First-principles data

With LDA, we obtain for In2Ag2SeSTe2 (P1, triclinic) a formation energy of -0.3 eV/atom.

Calculations on NiRu3Co4 (C222) with HSE (remark: doubtful) yield a formation energy of 0.0 eV/atom.

Calculations on Ti4Zr (I4/m) with SevenNet-l3i5 (machine-learned potential) (remark: doubtful: it relaxed to a cell whose proportions differ from the given one's by over 8%) yield a formation energy of 0.0 eV/atom.

With GGA-PBEsol, we obtain for Mg3LiGe8 (R-3m, rhombohedral) a formation energy of -0.1 eV/atom.

With LAK, we obtain for Cd3ZnSe4 (P-4m2) (remark: doubtful: it includes the strain energy of another functional's geometry) a formation energy of -0.8 eV/atom.

With LDA, we obtain for Al2GaInN4 (Cm, monoclinic) (remark: doubtful: it includes the strain energy of another functional's geometry) a formation energy of -1.1 eV/atom.

With MACE-MPA-0 (machine-learned potential), we obtain for CuKC2 (P4/mmm, tetragonal) a formation energy of 0.2 eV/atom.

Calculations on Ga5As4Sb (I-4m2, tetragonal) with optB88-vdW (remark: doubtful: it includes the strain energy of another functional's geometry) yield a formation energy of -0.3 eV/atom.

With TM, we obtain for Pb2PdLaSi (I4mm, tetragonal) a formation energy of -0.4 eV/atom.

With HSE, we obtain for YScMg (I4mm, tetragonal) a formation energy of 0.0 eV/atom.

Calculations on PtCoB2 (Amm2, orthorhombic) with revTPSS (remark: doubtful: it includes the strain energy of another functional's geometry) yield a formation energy of -0.2 eV/atom.

With GGA-PBEsol, we obtain for SnKAs (P3m1, trigonal) a formation energy of -0.4 eV/atom.

Calculations on PtMn3As (P-4m2, tetragonal) with HSE yield a formation energy of -0.2 eV/atom.

With LDA, we obtain for Mg2Ge4Te3Se3 (Cm) (remark: doubtful: it includes the strain energy of another functional's geometry) a formation energy of -0.4 eV/atom.

With r²SCAN, we obtain for ZnTl2F4 (I4/mmm, tetragonal) a formation energy of -2.2 eV/atom.

Calculations on Cs3Br2I (P-3m1, trigonal) with SevenNet-0 (machine-learned potential) yield a formation energy of -1.8 eV/atom.

With WC, we obtain for TiK2H6 (P-62m, hexagonal) a formation energy of -0.4 eV/atom.

With LDA, we obtain for MgCd4O5 (I-4) (remark: doubtful: it includes the strain energy of another functional's geometry) a formation energy of -1.5 eV/atom.

Calculations on In3P2As (Pmm2) with LDA (remark: doubtful: it includes the strain energy of another functional's geometry) yield a formation energy of -0.2 eV/atom.

With r²SCAN, we obtain for Ga7PBi6 (I-4m2, tetragonal) a formation energy of 0.0 eV/atom.

Calculations on MgBaTe2 (Cmcm, orthorhombic) with LDA yield a formation energy of -1.3 eV/atom.

With SevenNet-l3i5 (machine-learned potential), we obtain for ScSb2S4Br (C2/m, monoclinic) a formation energy of -0.8 eV/atom.

Calculations on Rb3SbTe3 (R3m, rhombohedral) with MACE-MPA-0 (machine-learned potential) yield a formation energy of -0.8 eV/atom.

Calculations on Au3Zn (P-6m2) with HSE yield a formation energy of -0.1 eV/atom.

Calculations on SnInAgTe2Se2 (P1, triclinic) with SCAN+rVV10 yield a formation energy of -0.3 eV/atom.

With GGA-PBEsol, we obtain for Ti3CuRh2 (Cmmm, orthorhombic) a formation energy of -0.5 eV/atom.

Calculations on Pt3Pd3Ta4 (Cmmm, orthorhombic) with vdW-DF2 yield a formation energy of -0.4 eV/atom.

With r²SCAN, we obtain for ZnPt3Sc2 (P-3m1, trigonal) a formation energy of -1.1 eV/atom.

Calculations on Ni2CuAgO4 (P-6m2, hexagonal) with optB88-vdW (remark: doubtful: it includes the strain energy of another functional's geometry) yield a formation energy of -0.9 eV/atom.

With GGA-PBEsol, we obtain for Sn2CAs4 (Aea2, orthorhombic) a formation energy of 0.5 eV/atom.

With r²SCAN, we obtain for In3Sc2Ca (P4/mmm, tetragonal) a formation energy of -0.5 eV/atom.

With GGA-PBEsol, we obtain for InGaSe2 (Pmn21) a formation energy of -0.5 eV/atom.